compound; space group; system; functional; remark; result
Co3Cu8; C2/m; -; DFT-r2SCAN; -; "density of states within about 0.4 eV of the Fermi level 0.494 states/eV per atom; spin polarisation near the Fermi level -44.44 %; largest spin moment on one atom 1.856 μB"
CrWMo2C2N2; P-3m1; -; DFT-PBEsol; -; density of states within about 0.4 eV of the Fermi level 0.360 states/eV per atom
Y2HfTaZn12; P-6m2; -; rSCAN; -; density of states within about 0.4 eV of the Fermi level 0.393 states/eV per atom
monoclinic W18O49; -; +1.5% biaxial strain in the (001) plane; DFT-HSE06; doubtful: the cell isn't fully relaxed; "density of states within about 0.4 eV of the Fermi level 0.160 states/eV per atom; energy relative to the unstrained cell 9.093 meV/atom; mean in-plane stress, positive in tension 7.339 GPa"
Si8Ge3C3Sn2; Pm; -; DFT-r2SCAN; -; density of states within about 0.4 eV of the Fermi level 0.098 states/eV per atom
Au3AlSbBi; P21/m; -; TM; -; density of states within about 0.4 eV of the Fermi level 0.373 states/eV per atom
Ba2Ru3O8; C2/m; -1.2% biaxial strain in the (001) plane; DFT-PBEsol; -; "density of states within about 0.4 eV of the Fermi level 0.646 states/eV per atom; energy relative to the unstrained cell 1.419 meV/atom; mean in-plane stress, positive in tension -1.187 GPa"
Hf2TiPd2Ni2Sb4; Pm; at 16 GPa; DFT-PBEsol; -; density of states within about 0.4 eV of the Fermi level 0.382 states/eV per atom
Co4Ga; I4/m; spins ferromagnetic; DFT-HSE06; -; "density of states within about 0.4 eV of the Fermi level 0.326 states/eV per atom; spin polarisation near the Fermi level -30.16 %; largest spin moment on one atom 1.775 μB"
FeCu2; Fmmm; -0.75% biaxial strain in the (001) plane; DFT-r2SCAN; not the ground state; "density of states within about 0.4 eV of the Fermi level 0.762 states/eV per atom; largest spin moment on one atom 2.690 μB"
MoCu12; Im-3; -; DFT-r2SCAN; -; density of states within about 0.4 eV of the Fermi level 0.532 states/eV per atom
C4N5S3; P-1; +1% biaxial strain in the (100) plane; rVV10; -; "density of states within about 0.4 eV of the Fermi level 0.183 states/eV per atom; energy relative to the unstrained cell 0.235 meV/atom; mean in-plane stress, positive in tension 0.342 GPa"
Co2PtAl4; R3m; R3m order with 50% unlike pairs; DFT-PBEsol; -; "density of states within about 0.4 eV of the Fermi level 0.469 states/eV per atom; energy relative to the R-3m order with 100% unlike pairs -45.69 meV/atom"
Pu3Pb; P4mm; -; DFT-PBEsol; -; "density of states within about 0.4 eV of the Fermi level 3.417 states/eV per atom; largest spin moment on one atom 5.117 μB"
Hf4SnSe8Te2; P3m1; -; r2SCAN+rVV10; -; density of states within about 0.4 eV of the Fermi level 0.122 states/eV per atom
HfTaTeSSe2; Pm; -; MVS; -; density of states within about 0.4 eV of the Fermi level 0.413 states/eV per atom